Computed values

bare W(110) against amorphous Si3N4 having 4.3 NH2 and 4.3 NH sites per nm², initial uptake of HfCl4 after the inhibitor trichloro(propyl)silane (100 Pa; a full layer wherever it stays), precursor pressure of 10 Pa / transition-state theory on rev-vdW-DF2//r2SCAN+rVV10 (no better than guessing on published processes) (remark: this method missed its lab check on sticking probabilities; first steps on ideal surfaces, not a film's selectivity; one patch of a glass that a learned potential made; the slab has a lower form; this approach missed its lab check on selectivity; uptake on Si3N4 may be too high; uptake on W(110) is rough) / base-10 logarithm of the uptake rate on W(110) relative to Si3N4 at 150 °C: 24.1 / base-10 logarithm of the uptake rate on W(110) relative to Si3N4 at 250 °C: 20.4